Calculations on interstitial H in monoclinic HfO2 (P21/c) (charge +1) with r²SCAN (remark: such values missed their lab check) yield an initial-state O 1s binding-energy shift from the perfect crystal (one atom 1.0 Å from the defect's centre) of 1.84 eV, an initial-state O 1s binding-energy shift from the perfect crystal (one atom 1.9 Å from the defect's centre) of 0.33 eV, an initial-state O 1s binding-energy shift from the perfect crystal (one atom 2.3 Å from the defect's centre) of 0.26 eV, an initial-state O 1s binding-energy shift from the perfect crystal (one atom 2.5 Å from the defect's centre) of 0.21 eV, an initial-state O 1s binding-energy shift from the perfect crystal (one atom 2.7 Å from the defect's centre) of 0.18 eV and an initial-state O 1s binding-energy shift from the perfect crystal (mean over 2 atoms 2.8 Å from the defect's centre) of 0.23 eV.